Relaxed structures from a DFT study of Mn substituting for Al at the Σ9 (221)[1-10] symmetric tilt grain boundary in CsCl-type RuAl

They can include metastable forms and reference structures, such as a clean host or a free molecule. Learned potentials proposed many of the starting structures, and made any amorphous part.

A slab (Al71MnRu72, net moment 11.1 μB), relaxed in r2SCAN with the first 21 atoms held:
144
Lattice="6.328 6.328 0 -6.328 6.328 0 0 0 36.23" pbc="T T F"
Al -2.109 6.254 15.664
Al 2.109 6.254 15.664
Al 0 12.582 15.664
Ru -4.219 7.867 16.067
Ru 0 7.867 16.067
Ru 4.219 7.867 16.067
Ru -2.109 4.2 17.331
Ru 2.109 4.2 17.331
Al -4.219 5.71 17.33
Al 0 5.71 17.33
Al 4.219 5.71 17.33
Ru 0 10.528 17.331
Al 0 2.807 17.37
Al -2.109 9.135 17.37
Al 2.109 9.135 17.37
Ru -4.219 7.859 18.601
Ru 0 7.859 18.601
Ru 4.219 7.859 18.601
Al -2.109 6.256 18.995
Al 2.109 6.256 18.995
Al 0 12.584 18.995
Ru -4.22 4.975 6.478
Ru -0.017 4.991 6.492
Ru 4.232 4.989 6.493
Mn 2.109 6.474 6.739
Al 0.017 0.107 6.817
Al -2.129 6.435 6.816
Ru -4.219 7.72 7.274
Ru -0.007 7.677 7.284
Ru 4.225 7.678 7.285
Al 2.109 9.055 7.746
Al -0.008 2.732 7.774
Al -2.101 9.058 7.774
Ru -2.112 4.196 8.028
Ru 2.11 4.199 7.987
Ru 0.002 10.524 8.029
Al 0.001 5.632 8.84
Al 4.218 5.633 8.841
Al -4.219 5.652 8.832
Ru 2.109 7.013 9.247
Ru -0.002 0.685 9.285
Ru -2.107 7.012 9.285
Al -2.108 2.115 9.75
Al 2.11 2.112 9.744
Al -0.001 8.442 9.75
Ru 0.002 3.493 10.205
Ru -2.11 9.821 10.205
Ru 2.11 9.819 10.196
Al -2.11 4.872 10.669
Al 2.11 4.877 10.662
Al 0.002 11.2 10.669
Ru -4.218 6.317 11.227
Ru 0.008 6.322 11.222
Ru 4.212 6.322 11.222
Al 0.001 1.435 11.779
Al -2.11 7.763 11.779
Al 2.11 7.767 11.776
Ru -2.107 2.814 12.235
Ru 2.109 2.815 12.231
Ru -0.001 9.142 12.235
Al 0.002 4.184 12.686
Al -2.111 10.512 12.686
Al 2.109 10.508 12.683
Ru -2.108 5.631 13.166
Ru 2.109 5.633 13.166
Ru -0.002 11.959 13.166
Al -4.218 7.011 13.647
Al 0 7.009 13.648
Al 4.219 7.008 13.648
Ru 0 2.11 14.402
Ru -2.107 8.438 14.402
Ru 2.111 8.438 14.402
Al -2.108 3.614 14.675
Al 2.11 3.613 14.674
Al 0.001 9.942 14.675
Ru -4.218 4.898 15.139
Ru 0.001 4.897 15.141
Ru 4.218 4.897 15.141
Ru -4.219 4.89 19.518
Ru 0 4.89 19.518
Ru 4.219 4.89 19.518
Al -2.11 3.607 19.982
Al 2.109 3.608 19.982
Al 0 9.935 19.982
Ru 0 2.097 20.278
Ru -2.11 8.425 20.278
Ru 2.109 8.425 20.278
Al -4.219 6.988 21.029
Al -0.001 6.988 21.029
Al 4.218 6.988 21.029
Ru -2.11 5.624 21.489
Ru 2.109 5.624 21.489
Ru -0.001 11.952 21.489
Al -0.001 4.188 21.975
Al -2.11 10.516 21.975
Al 2.109 10.516 21.975
Ru -2.109 2.798 22.42
Ru 2.109 2.798 22.42
Ru 0 9.126 22.42
Al 0 1.427 22.899
Al -2.11 7.755 22.899
Al 2.109 7.755 22.899
Ru -4.219 6.321 23.477
Ru -0.001 6.321 23.477
Ru 4.218 6.321 23.477
Al -2.11 4.882 23.955
Al 2.109 4.882 23.955
Al 0 11.21 23.955
Ru 0 3.507 24.443
Ru -2.109 9.835 24.443
Ru 2.109 9.835 24.443
Al -2.109 2.123 24.914
Al 2.109 2.123 24.914
Al 0 8.45 24.914
Ru 0 0.68 25.411
Ru -2.109 7.008 25.411
Ru 2.11 7.008 25.411
Al -4.219 5.586 25.973
Al 0 5.586 25.973
Al 4.219 5.586 25.973
Ru -2.11 4.217 26.448
Ru 2.109 4.217 26.448
Ru 0 10.545 26.448
Al 0 2.788 26.904
Al -2.11 9.116 26.904
Al 2.109 9.116 26.903
Ru -4.219 7.711 27.359
Ru 0 7.711 27.359
Ru 4.218 7.711 27.359
Al -0.001 0 27.902
Al -2.11 6.328 27.902
Al 2.109 6.329 27.901
Ru -4.219 4.895 28.494
Ru -0.001 4.895 28.494
Ru 4.218 4.895 28.494
Al -2.109 3.473 28.87
Al 2.109 3.473 28.87
Al 0 9.801 28.87
Ru 0 2.109 29.372
Ru -2.109 8.437 29.372
Ru 2.109 8.437 29.372
Al -4.219 7.091 29.735
Al -0.001 7.091 29.735
Al 4.218 7.091 29.735

A slab (Al71MnRu72, net moment 10.6 μB), relaxed in r2SCAN with the first 21 atoms held:
144
Lattice="6.328 6.328 0 -6.328 6.328 0 0 0 36.23" pbc="T T F"
Al -2.109 6.254 15.664
Al 2.109 6.254 15.664
Al 0 12.582 15.664
Ru -4.219 7.867 16.067
Ru 0 7.867 16.067
Ru 4.219 7.867 16.067
Ru -2.109 4.2 17.331
Ru 2.109 4.2 17.331
Al -4.219 5.71 17.33
Al 0 5.71 17.33
Al 4.219 5.71 17.33
Ru 0 10.528 17.331
Al 0 2.807 17.37
Al -2.109 9.135 17.37
Al 2.109 9.135 17.37
Ru -4.219 7.859 18.601
Ru 0 7.859 18.601
Ru 4.219 7.859 18.601
Al -2.109 6.256 18.995
Al 2.109 6.256 18.995
Al 0 12.584 18.995
Ru -4.22 4.967 6.488
Ru -0.001 4.967 6.488
Ru 4.217 4.967 6.488
Al -0.001 0.103 6.807
Al -2.11 6.431 6.807
Al 2.108 6.431 6.807
Ru -4.22 7.699 7.258
Ru -0.001 7.699 7.258
Ru 4.217 7.699 7.258
Al -0.002 2.72 7.772
Al -2.111 9.048 7.772
Al 2.108 9.048 7.772
Ru -2.111 4.199 8.023
Ru 2.108 4.199 8.023
Ru -0.002 10.526 8.023
Al -4.22 5.65 8.837
Al -0.001 5.65 8.837
Al 4.217 5.65 8.837
Ru -0.001 0.684 9.278
Ru -2.11 7.012 9.278
Ru 2.108 7.012 9.278
Al -2.11 2.11 9.739
Al 2.108 2.11 9.739
Al -0.001 8.438 9.739
Ru -0.001 3.494 10.201
Ru -2.11 9.822 10.201
Ru 2.108 9.822 10.201
Al -2.11 4.874 10.669
Al 2.109 4.874 10.669
Al -0.001 11.201 10.669
Ru -4.219 6.319 11.228
Ru 0 6.319 11.228
Ru 4.219 6.319 11.228
Al 0 1.436 11.774
Al -2.11 7.764 11.774
Al 2.109 7.764 11.774
Ru -2.11 2.812 12.232
Ru 2.109 2.812 12.232
Ru -0.001 9.14 12.232
Al -0.001 4.181 12.684
Al -2.11 10.508 12.684
Al 2.108 10.509 12.684
Ru -2.11 5.631 13.167
Ru 2.108 5.631 13.167
Ru -0.001 11.959 13.167
Al -4.219 7.009 13.649
Al -0.001 7.009 13.649
Al 4.218 7.009 13.649
Ru 0.001 2.11 14.4
Ru -2.109 8.438 14.4
Ru 2.11 8.438 14.4
Al -2.109 3.613 14.674
Al 2.11 3.612 14.673
Al 0 9.941 14.674
Ru -4.218 4.896 15.14
Ru 0 4.896 15.14
Ru 4.219 4.896 15.14
Ru -4.219 4.89 19.518
Ru 0 4.89 19.518
Ru 4.219 4.89 19.517
Al -2.11 3.608 19.983
Al 2.109 3.608 19.981
Al 0 9.935 19.983
Ru -0.001 2.098 20.277
Ru -2.109 8.426 20.277
Ru 2.109 8.424 20.279
Al -4.219 6.989 21.029
Al 0 6.988 21.03
Al 4.218 6.988 21.031
Ru -2.109 5.625 21.488
Ru 2.109 5.625 21.488
Ru -0.002 11.953 21.488
Al -0.001 4.189 21.975
Al -2.109 10.517 21.975
Al 2.109 10.514 21.976
Ru -2.109 2.796 22.421
Ru 2.109 2.8 22.417
Ru -0.001 9.124 22.421
Al -0.001 1.424 22.901
Al -2.109 7.753 22.901
Al 2.109 7.754 22.903
Ru -4.219 6.318 23.471
Ru 0.007 6.323 23.48
Ru 4.21 6.323 23.481
Al -2.11 4.884 23.949
Al 0 11.212 23.949
Al 2.109 4.889 23.954
Ru 0.003 3.509 24.443
Ru -2.113 9.837 24.442
Ru 2.109 9.828 24.448
Al -2.114 2.121 24.912
Al 2.109 2.108 24.901
Al 0.005 8.448 24.912
Ru -0.007 0.682 25.416
Ru -2.103 7.01 25.416
Ru 2.109 6.99 25.485
Al -4.219 5.603 25.962
Al -0.003 5.585 25.973
Al 4.222 5.584 25.974
Ru -2.114 4.216 26.443
Ru 2.109 4.219 26.441
Ru 0.005 10.543 26.442
Al 0.003 2.792 26.89
Al -2.112 9.12 26.89
Al 2.109 9.131 26.915
Ru -4.219 7.741 27.356
Ru 0.006 7.713 27.358
Ru 4.213 7.712 27.358
Al 0 0.013 27.899
Al -2.11 6.342 27.899
Mn 2.109 6.297 28.004
Ru -4.219 4.941 28.482
Ru -0.032 4.866 28.465
Ru 4.249 4.865 28.465
Al -2.144 3.484 28.872
Al 2.108 3.52 28.894
Al 0.034 9.813 28.871
Ru -0.031 2.126 29.354
Ru -2.079 8.455 29.354
Ru 2.109 8.484 29.376
Al 0.066 7.052 29.724
Al 4.151 7.052 29.725
Al -4.219 7.151 29.735

A slab (Al71MnRu72, net moment 10 μB), relaxed in r2SCAN with the first 21 atoms held:
144
Lattice="6.328 6.328 0 -6.328 6.328 0 0 0 36.23" pbc="T T F"
Al -2.109 6.254 15.664
Al 2.109 6.254 15.664
Al 0 12.582 15.664
Ru -4.219 7.867 16.067
Ru 0 7.867 16.067
Ru 4.219 7.867 16.067
Ru -2.109 4.2 17.331
Ru 2.109 4.2 17.331
Al -4.219 5.71 17.33
Al 0 5.71 17.33
Al 4.219 5.71 17.33
Ru 0 10.528 17.331
Al 0 2.807 17.37
Al -2.109 9.135 17.37
Al 2.109 9.135 17.37
Ru -4.219 7.859 18.601
Ru 0 7.859 18.601
Ru 4.219 7.859 18.601
Al -2.109 6.256 18.995
Al 2.109 6.256 18.995
Al 0 12.584 18.995
Ru -4.226 4.94 6.466
Ru 0.013 4.988 6.487
Ru 4.21 4.987 6.488
Al 0.017 0.095 6.814
Al -2.129 6.412 6.818
Al 2.11 6.473 6.774
Ru -4.217 7.712 7.268
Ru 0 7.701 7.287
Ru 4.22 7.702 7.288
Al 0.003 2.727 7.77
Al -2.109 9.054 7.77
Mn 2.112 9.071 7.771
Ru 2.111 4.218 8.018
Ru -0.008 10.523 8.045
Ru -2.099 4.19 8.052
Al -4.216 5.635 8.806
Al -0.003 5.645 8.837
Al 4.223 5.646 8.838
Ru 0.008 0.682 9.283
Ru -2.114 7.01 9.283
Ru 2.11 7.041 9.259
Al -2.1 2.115 9.743
Al 2.111 2.116 9.736
Al -0.007 8.444 9.741
Ru 0.004 3.494 10.203
Ru -2.11 9.823 10.202
Ru 2.11 9.819 10.193
Al -2.103 4.877 10.677
Al 2.111 4.866 10.671
Al -0.004 11.205 10.676
Ru -4.217 6.308 11.214
Ru 0.012 6.323 11.218
Ru 4.21 6.323 11.219
Al 0 1.433 11.778
Al -2.107 7.761 11.778
Al 2.11 7.761 11.775
Ru -2.114 2.814 12.228
Ru 2.11 2.807 12.23
Ru 0.007 9.143 12.228
Al 0 4.181 12.684
Al -2.108 10.509 12.684
Al 2.11 10.514 12.7
Ru -2.105 5.632 13.169
Ru 2.109 5.629 13.166
Ru -0.003 11.96 13.168
Al -4.218 7.004 13.644
Al 0.002 7.008 13.646
Al 4.217 7.008 13.646
Ru 0 2.109 14.4
Ru -2.107 8.437 14.4
Ru 2.111 8.436 14.399
Al -2.108 3.614 14.674
Al 2.11 3.612 14.673
Al 0.001 9.941 14.674
Ru -4.218 4.897 15.144
Ru 0.001 4.896 15.141
Ru 4.218 4.896 15.141
Ru -4.219 4.89 19.518
Ru 0 4.89 19.518
Ru 4.219 4.89 19.518
Al -2.109 3.608 19.982
Al 2.109 3.608 19.982
Al 0 9.936 19.982
Ru 0 2.097 20.278
Ru -2.11 8.425 20.278
Ru 2.109 8.425 20.279
Al -4.219 6.988 21.029
Al 0 6.988 21.029
Al 4.218 6.988 21.029
Ru -2.11 5.624 21.489
Ru 2.109 5.624 21.489
Ru -0.001 11.952 21.489
Al 0 4.188 21.976
Al -2.11 10.516 21.975
Al 2.109 10.516 21.976
Ru -2.109 2.798 22.42
Ru 2.109 2.798 22.42
Ru 0 9.126 22.42
Al 0 1.427 22.899
Al -2.11 7.755 22.899
Al 2.109 7.755 22.899
Ru -4.219 6.322 23.477
Ru -0.001 6.322 23.477
Ru 4.218 6.322 23.477
Al -2.109 4.882 23.955
Al 2.109 4.882 23.955
Al 0 11.21 23.955
Ru 0 3.507 24.444
Ru -2.109 9.835 24.443
Ru 2.109 9.835 24.444
Al -2.109 2.123 24.914
Al 2.109 2.123 24.914
Al 0 8.451 24.914
Ru 0.001 0.68 25.411
Ru -2.109 7.008 25.411
Ru 2.11 7.008 25.411
Al -4.218 5.586 25.973
Al 0 5.586 25.973
Al 4.219 5.586 25.973
Ru -2.11 4.217 26.448
Ru 2.109 4.217 26.448
Ru 0 10.545 26.448
Al 0 2.788 26.904
Al -2.11 9.116 26.904
Al 2.109 9.116 26.904
Ru -4.219 7.711 27.359
Ru 0 7.711 27.359
Ru 4.218 7.711 27.359
Al 0 0.001 27.902
Al -2.11 6.329 27.902
Al 2.109 6.328 27.902
Ru -4.219 4.895 28.494
Ru -0.001 4.895 28.494
Ru 4.218 4.895 28.494
Al -2.109 3.473 28.87
Al 2.109 3.473 28.87
Al 0 9.801 28.87
Ru 0 2.109 29.372
Ru -2.109 8.437 29.372
Ru 2.109 8.437 29.372
Al -4.219 7.091 29.735
Al -0.001 7.091 29.735
Al 4.218 7.091 29.735

A slab (Al71MnRu72, net moment 6.1 μB), relaxed in r2SCAN with the first 21 atoms held:
144
Lattice="6.328 6.328 0 -6.328 6.328 0 0 0 36.23" pbc="T T F"
Al -2.109 6.254 15.664
Al 2.109 6.254 15.664
Al 0 12.582 15.664
Ru -4.219 7.867 16.067
Ru 0 7.867 16.067
Ru 4.219 7.867 16.067
Ru -2.109 4.2 17.331
Ru 2.109 4.2 17.331
Al -4.219 5.71 17.33
Al 0 5.71 17.33
Al 4.219 5.71 17.33
Ru 0 10.528 17.331
Al 0 2.807 17.37
Al -2.109 9.135 17.37
Al 2.109 9.135 17.37
Ru -4.219 7.859 18.601
Ru 0 7.859 18.601
Ru 4.219 7.859 18.601
Al -2.109 6.256 18.995
Al 2.109 6.256 18.995
Al 0 12.584 18.995
Ru -4.22 4.967 6.49
Ru -0.001 4.964 6.49
Ru 4.217 4.965 6.49
Al -0.002 0.102 6.808
Al -2.109 6.43 6.808
Al 2.108 6.429 6.808
Ru -4.22 7.696 7.258
Ru -0.001 7.698 7.258
Ru 4.217 7.697 7.258
Al -0.001 2.718 7.772
Al -2.111 9.046 7.772
Al 2.108 9.047 7.772
Ru -2.111 4.198 8.024
Ru 2.108 4.197 8.024
Ru -0.002 10.526 8.024
Al -4.22 5.649 8.839
Al -0.001 5.649 8.838
Al 4.217 5.649 8.838
Ru -0.001 0.682 9.279
Ru -2.11 7.01 9.279
Ru 2.108 7.011 9.279
Al 2.108 2.108 9.739
Al -0.001 8.436 9.739
Al 4.218 8.436 9.739
Ru -0.001 3.493 10.201
Ru -2.11 9.821 10.201
Ru 2.108 9.821 10.201
Al -2.11 4.872 10.67
Al 2.109 4.873 10.67
Al -0.001 11.2 10.67
Ru -4.219 6.318 11.229
Ru 0 6.318 11.228
Ru 4.219 6.318 11.229
Al 0 1.434 11.774
Al -2.11 7.762 11.774
Al 2.109 7.762 11.774
Ru -2.11 2.811 12.232
Ru 2.109 2.812 12.232
Ru -0.001 9.139 12.232
Al -0.001 4.18 12.684
Al -2.11 10.507 12.684
Al 2.108 10.507 12.684
Ru -2.111 5.63 13.167
Ru 2.108 5.63 13.167
Ru -0.001 11.958 13.167
Al -4.219 7.009 13.649
Al -0.001 7.008 13.649
Al 4.218 7.008 13.649
Ru 0.001 2.109 14.4
Ru -2.109 8.437 14.4
Ru 2.11 8.438 14.4
Al -2.109 3.612 14.673
Al 2.11 3.612 14.673
Al 0 9.94 14.674
Ru -4.218 4.896 15.14
Ru 0 4.896 15.141
Ru 4.219 4.896 15.141
Ru -4.218 4.89 19.515
Ru 0 4.891 19.519
Ru 4.218 4.891 19.518
Al -2.109 3.608 19.983
Al 2.109 3.607 19.981
Al 0 9.936 19.983
Ru -0.002 2.099 20.277
Ru -2.107 8.427 20.277
Ru 2.11 8.425 20.275
Al -4.219 6.987 21.03
Al 0 6.991 21.032
Al 4.219 6.991 21.032
Ru -2.107 5.625 21.489
Ru 2.109 5.624 21.486
Ru -0.002 11.952 21.489
Al 0 4.185 21.976
Al -2.109 10.513 21.976
Al 2.109 10.52 21.962
Ru -2.115 2.801 22.424
Ru 2.11 2.794 22.418
Ru 0.006 9.129 22.423
Al -0.001 1.424 22.903
Al -2.108 7.752 22.903
Al 2.11 7.753 22.895
Ru -4.219 6.313 23.479
Ru 0.008 6.322 23.477
Ru 4.212 6.322 23.477
Al 2.11 4.873 23.945
Al -2.106 4.886 23.954
Al -0.002 11.213 23.953
Ru -0.001 3.507 24.446
Ru -2.107 9.834 24.445
Ru 2.11 9.83 24.453
Al -2.106 2.123 24.915
Al 2.11 2.117 24.912
Al -0.001 8.451 24.915
Ru -0.005 0.672 25.419
Ru -2.102 7 25.419
Ru 2.11 7.036 25.422
Al -4.217 5.587 25.97
Al 0.014 5.595 25.962
Al 4.207 5.595 25.962
Ru -2.117 4.209 26.448
Ru 2.11 4.221 26.441
Ru 0.01 10.536 26.448
Al 0.001 2.783 26.895
Al -2.108 9.111 26.895
Mn 2.11 9.113 26.915
Ru -4.218 7.714 27.359
Ru 0.01 7.716 27.36
Ru 4.21 7.716 27.361
Al -6.313 6.324 27.906
Al -2.123 6.324 27.906
Al 2.11 6.315 27.913
Ru -4.218 4.903 28.481
Ru -0.022 4.884 28.471
Ru 4.242 4.884 28.471
Al -2.137 3.47 28.878
Al 2.111 3.478 28.859
Al 0.03 9.798 28.878
Ru -0.011 2.116 29.359
Ru -2.095 8.444 29.359
Ru 2.111 8.405 29.383
Al -4.217 7.113 29.74
Al -0.009 7.06 29.729
Al 4.229 7.06 29.73
